Calculated properties

When an isolated sheet of tin zirconium oxide SnZrO3 (R-3, no. 148) (1 layer thick) is calculated with TASK, the direction-averaged hole mass mh (harmonic mean) is 1.561 m_0. When a sheet of ScGeTe4 (Cmc21) (2 layers) is calculated with DFT-LDA, the DOS near EF (about ±0.2 eV) is 0.407 states/eV per atom. We ran HSE06 hybrid DFT on magnesium incorporated on the calcium sublattice in calcium copper oxide CaCu2O4 (I41/a, no. 88) (1/4 substitution) and found that its calculated largest energy gap near the Fermi level is 2.108 eV and its calculated highest occupied to lowest unoccupied eigenvalue gap is 2.108 eV. When the (100) surface of OsCs2O2Cl4 (I4/mmm, no. 139) (t_film = 3.6 Å) is calculated with r2SCAN meta-GGA, the calculated energy gap is 2.09 eV.